Computed values

| formula | symmetry | case | theory | remark | result |
|---|---|---|---|---|---|
| double perovskite strontium aluminum tantalate | Fm-3m, no. 225 | point defect Pt_Al, 1 in 4 | DFT (PBEsol) | doubtful | total magnetization of the cell 0.406 μ_B; maximum site-projected spin moment 0.235 μ_B |
| Cd3ZnS3Te | Cm, no. 8 | (0 1 0) slab, 8.3 Å film | DFT-LDA | - | ionization potential (IP) 6.01 eV |
| ZrCoSiGe | R3m, no. 160 | - | r2SCAN meta-GGA | - | near-Fermi-level density of states (DOS, window half-width ≈ 0.4 eV) 0.530 states/eV per atom |
| iron(II,III) oxide | Amm2, no. 38 | point defect Al_Fe (site 1 of 2), 1 in 18 | HSE06 hybrid DFT | doubtful: the cells may be in different spin or electronic states, so their differences needn't come from the stated change | energy of substitution -3.52 eV |
| Zn3Ta2O8 | C2/c, no. 15 | point defect Sb_Zn (site 2 of 2), 1 in 6 | DFT (PBEsol) | doubtful: two programs disagree under PBEsol | energy of substitution 3.15 eV |
| full-Heusler Co2FeAl | - | point defect Zn_Co, 1 in 16 | SevenNet-0 (machine-learned potential) | - | energy of substitution 0.96 eV |
| Sr2SbBr | I41/amd, no. 141 | (1 0 1) slab, 17.5 Å film | DFT-LDA | - | calculated minimum vertical band gap 1.141 eV |
| Ta2TiPt2Se10 | P1, no. 1 | point defect V_Pt^{×} (site 1 of 2), 30-atom cell | r2SCAN+rVV10 | - | near-Fermi-level density of states (DOS, window half-width ≈ 0.4 eV) 0.288 states/eV per atom |
| K3Sb2 | C2/c, no. 15 | - | r2SCAN meta-GGA | - | near-Fermi-level density of states (DOS, window half-width ≈ 0.2 eV) 0.782 states/eV per atom |
| NaRuO3 | C2/m | - | TPSS | doubtful: it includes the strain energy of another functional's geometry | E_f -1.15 eV per atom |
| Fr5HF4 | I4/m, no. 87 | (0 0 1) slab, 12.3 Å film | r2SCAN+D4 | - | surface energy γ 0.17 J/m² |
| RuIrO4 | Cmmm, no. 65 | - | SevenNet-l3i5 (machine-learned potential) | without LO-TO splitting | ω_max(Γ) 628 cm⁻¹ |